Within r2SCAN with HSE06 band edges, a B_S center in zincblende zinc sulfide in No. 216 is found to have a zero phonon line (electron capture at charge 0) of 1.73 eV, a relaxation energy (electron capture at charge 0) of 0.50 eV, a mean phonon energy (electron capture at charge 0) of 34 meV, a lower bound on the Huang Rhys factor (electron capture at charge 0) of 14.6, a classical barrier to nonradiative capture (electron capture at charge 0) of 0.74 eV and an emission width at 300 K (electron capture at charge 0) of 0.41 eV.